DFT results

Within r2SCAN+rVV10 with HSE06 band edges, the BeSiN₂(010) [Pna2₁]/Ge(111) [Fd3̄m] heterointerface is found to have a valence offset (film less substrate) of -2.80 eV and a conduction offset (film less substrate) of 3.03 eV.

Within HSE06 with spin–orbit coupling, the AlAs₁₋ₓSbₓ (x = 0.1875)/AlAs interface on a (001) AlAs₀.₈₁₂₅Sb₀.₁₈₇₅ substrate is found to have an electron barrier from the first layer into the second of -0.0546 eV, a hole barrier from the first layer into the second of 0.250 eV, a calculated first layer's gap of 1.65 eV and a calculated second layer's gap of 1.84 eV.

Measurements on Au on TiO2 find a Schottky barrier for electrons of 1 eV (film, approximate, air pressure lowered to 40 mbar, current-voltage). Within r2SCAN+rVV10 with HSE06 band edges, the brookite-structured TiO₂(110)/Au(111) interface is found to have an electron barrier of 0.590 eV.

Re(0001) [P6₃/mmc]/Na₂Te(111) [Fm3̄m] was studied in r2SCAN+rVV10 (remark: this method failed a lab check: work of separation), where its work of separation equals 0.830 J/m².

W₅Si₃(101) [I4/mcm]/CaMg₂Sb₂(0001) [P3̄m1] was studied in r2SCAN+rVV10 (remark: this method failed a lab check: work of separation), where its work of separation equals 1.87 J/m².

the Ga₂AsP(110)/Cu interface was studied in r2SCAN with HSE06 band edges (remark: this method failed a lab check: a barrier's change between two contacts on one III–V crystal; this method failed a lab check: a barrier's change between two nitrides or other such compounds on Si or Ge), where its electron barrier equals 1.00 eV and its hole barrier equals 0.807 eV.

Within r2SCAN+rVV10 with HSE06 band edges, the Al₂O₃(112̄3) [R3̄c]/KF(100) [Fm3̄m] heterointerface is found to have a valence offset (film less substrate) of 2.71 eV and a conduction offset (film less substrate) of 2.50 eV.

the InAs(110) [F4̄3m]/SrZrO₃(110) [Pm3̄m] heterointerface was studied in r2SCAN+rVV10 with HSE06 band edges, where its valence offset (film less substrate) equals 3.05 eV and its conduction offset (film less substrate) equals -1.51 eV.

KTbS₂(101̄4) [R3̄m]/Cs₂HgO₂(101) [I4/mmm], fit 2 was studied in r2SCAN+rVV10, where its work of separation equals 0.479 J/m², its shortest distance across equals 2.18 Å and its interface dipole equals 2.58 eV.

Ta₅N₆(101̄2) [P6₃/mcm]/Ni₃C(011̄2) [R3̄c] was studied in r2SCAN+rVV10, where its work of separation equals 3.37 J/m², its shortest distance across equals 1.80 Å and its contact potential equals -1.15 eV.

Within r2SCAN+rVV10 with HSE06 band edges, the BaCu₂Se₂(001) [Pnma]/BaTe₃(101) [P4̄2₁m] heterointerface is found to have a valence offset (film less substrate) of 0.0733 eV and a conduction offset (film less substrate) of 0.380 eV.

the GaP/Al₀.₀₆₂₅Ga₀.₉₃₇₅As₀.₂₅P₀.₇₅ interface on a (110) GaP substrate was studied in HSE06 with spin–orbit coupling, where its electron barrier from the first layer into the second equals -0.0752 eV, its hole barrier from the first layer into the second equals -0.195 eV, its calculated first layer's gap equals 2.22 eV and its calculated second layer's gap equals 1.95 eV.

K₂HgO₂(001) [I4/mmm] contacted by Ga(001) [Cmce] was studied in r2SCAN+rVV10 with HSE06 band edges (remark: this method failed a lab check: a barrier's change between two metals on one substrate), where its electron barrier equals 0.757 eV and its hole barrier equals 2.53 eV.

Within r2SCAN+rVV10, BaO₂H₂(001) [P2₁/c]/Ge(111) [Fd3̄m] is found to have a work of separation of 0.809 J/m², a shortest distance across of 1.84 Å and an interface dipole of -1.42 eV.

a SnSe/PbI₂ heterobilayer was studied in r2SCAN+rVV10 with HSE06 band edges (remark: this method failed a lab check: barrier for holes), where its hole barrier from the lower sheet into the upper equals -2.11 eV.

Within r2SCAN+rVV10, I-42d CuGaS2(110) on Pnma YF3(010) is found to have a work of separation of 0.331 J/m², a shortest distance across of 1.86 Å and an interface dipole of 0.625 eV.